Within DFT (r2SCAN), FeRuRh2 (P4/mmm) is found to have an average Fe Bader charge of 0.58 e, an average Ru Bader charge of 0.16 e and an average Rh Bader charge of -0.37 e. Within DFT (r2SCAN), Hf4PdZn3 (P4/mmm) is found to have an average Hf Bader charge of 1.20 e, an average Pd Bader charge of -1.58 e and an average Zn Bader charge of -1.07 e. Within DFT (r2SCAN), MnRuIrSn (F-43m) is found to have an average Mn Bader charge of 0.90 e, an average Ru Bader charge of -0.54 e, an average Ir Bader charge of -1.17 e and an average Sn Bader charge of 0.81 e. Mg2Au9 (C2/m) was studied in DFT (r2SCAN), where its average Mg Bader charge equals 1.66 e and its average Au Bader charge equals -0.37 e. Within r2SCAN+rVV10, La2AuScTe5 (Cmc2_1) is found to have an average La Bader charge of 1.71 e, an average Au Bader charge of -0.48 e, an average Sc Bader charge of 1.67 e and an average Te Bader charge of -0.92 e. Ca8Rh2Au (Cm) was studied in DFT (r2SCAN), where its average Ca Bader charge equals 1.12 e, its average Rh Bader charge equals -3.28 e and its average Au Bader charge equals -2.44 e. Sr2LaInO (P4/mmm) was studied in r2SCAN+rVV10, where its average Sr Bader charge equals 1.27 e, its average La Bader charge equals 1.28 e, its average In Bader charge equals -2.30 e and its average O Bader charge equals -1.51 e. RbAlP2Se7 (C2) was studied in r2SCAN+rVV10, where its average Rb Bader charge equals 0.85 e, its average Al Bader charge equals 2.23 e, its average P Bader charge equals 0.52 e and its average Se Bader charge equals -0.59 e. Within DFT (r2SCAN), W4Rh5Cu (Pmmm) is found to have an average W Bader charge of 0.75 e, an average Rh Bader charge of -0.61 e and an average Cu Bader charge of 0.07 e. HfTi2Si (Cmcm) was studied in DFT (r2SCAN), where its average Hf Bader charge equals 0.72 e, its average Ti Bader charge equals 0.74 e and its average Si Bader charge equals -2.20 e. Within DFT (r2SCAN), RbCrO3Cl (P21/c) is found to have an average Rb Bader charge of 0.91 e, an average Cr Bader charge of 2.10 e, an average Cl Bader charge of -0.54 e and an average O Bader charge of -0.82 e. Y5IrTe4 (I4/mmm) was studied in r2SCAN+rVV10, where its average Y Bader charge equals 1.66 e, its average Ir Bader charge equals -2.36 e and its average Te Bader charge equals -1.48 e. V4W3Al (Pmmm) was studied in DFT (r2SCAN), where its average V Bader charge equals 0.66 e, its average W Bader charge equals -0.95 e and its average Al Bader charge equals 0.20 e. RuOF2 (Pca2_1) was studied in r2SCAN+rVV10, where its average Ru Bader charge equals 2.02 e, its average O Bader charge equals -0.93 e and its average F Bader charge equals -0.55 e. V3Ga2C (P4_132) was studied in DFT (r2SCAN), where its average V Bader charge equals 0.98 e, its average Ga Bader charge equals -0.57 e and its average C Bader charge equals -1.82 e. Within DFT (r2SCAN), Mg2Ir5InB2 (P4/mbm) is found to have an average Mg Bader charge of 1.66 e, an average Ir Bader charge of -0.89 e, an average In Bader charge of 0.71 e and an average B Bader charge of 0.19 e. Ba3Pd2Sn7 (Cmmm) was studied in DFT (r2SCAN), where its average Ba Bader charge equals 1.21 e, its average Pd Bader charge equals -0.87 e and its average Sn Bader charge equals -0.27 e. Within r2SCAN+U, BaTmFe4O7 (P2_1) is found to have an average Ba Bader charge of 1.58 e, an average Tm Bader charge of 2.22 e, an average Fe Bader charge of 1.45 e and an average O Bader charge of -1.37 e. Ba2ZnBi3 (Pmm2) was studied in r2SCAN+rVV10, where its average Ba Bader charge equals 1.29 e, its average Zn Bader charge equals -0.14 e and its average Bi Bader charge equals -0.82 e. Within r2SCAN+rVV10, KTlGe2Cl6 (C2/c) is found to have an average K Bader charge of 0.87 e, an average Tl Bader charge of 0.76 e, an average Ge Bader charge of 1.12 e and an average Cl Bader charge of -0.64 e. Within DFT (r2SCAN), Nb6WSn (Pm-3) is found to have an average Nb Bader charge of 0.38 e, an average W Bader charge of -1.20 e and an average Sn Bader charge of -1.06 e. Within DFT (r2SCAN), SrPt5Au7 (Imm2) is found to have an average Sr Bader charge of 1.51 e, an average Pt Bader charge of -0.20 e and an average Au Bader charge of -0.08 e. Within DFT (r2SCAN), MgZr2In (I4/mmm) is found to have an average Zr Bader charge of 0.26 e and an average In Bader charge of -1.78 e. Within r2SCAN+U+rVV10, WHCl6 (P-1) is found to have an average W Bader charge of 2.36 e, an average H Bader charge of 0.43 e and an average Cl Bader charge of -0.46 e. Within r2SCAN+rVV10, IrBr2Cl (C2/m) is found to have an average Ir Bader charge of 0.79 e, an average Br Bader charge of -0.21 e and an average Cl Bader charge of -0.38 e. NiScTeO6 (P4_2nm) was studied in r2SCAN+U, where its average Ni Bader charge equals 1.54 e, its average Sc Bader charge equals 2.15 e, its average Te Bader charge equals 3.45 e and its average O Bader charge equals -1.19 e. TlRuO3 (R-3) was studied in r2SCAN+rVV10, where its average Tl Bader charge equals 0.81 e, its average Ru Bader charge equals 2.08 e and its average O Bader charge equals -0.97 e. NaIn(CO3)2 (R-3) was studied in DFT (r2SCAN), where its average Na Bader charge equals 0.90 e, its average In Bader charge equals 2.09 e, its average C Bader charge equals 2.38 e and its average O Bader charge equals -1.29 e. Within DFT (r2SCAN), Hf2ZnAl3 (R-3m) is found to have an average Hf Bader charge of 0.95 e, an average Zn Bader charge of -1.49 e and an average Al Bader charge of -0.13 e. RbAgS4 (P2_12_12_1) was studied in r2SCAN+rVV10, where its average Rb Bader charge equals 0.84 e, its average Ag Bader charge equals 0.38 e and its average S Bader charge equals -0.30 e. Within r2SCAN+U, 3R-AgCrO2 is found to have an average Ag Bader charge of 0.52 e, an average Cr Bader charge of 1.86 e and an average O Bader charge of -1.19 e. Ba2AuTe3 (Cmcm) was studied in r2SCAN+rVV10, where its average Ba Bader charge equals 1.41 e, its average Au Bader charge equals -0.42 e and its average Te Bader charge equals -0.80 e.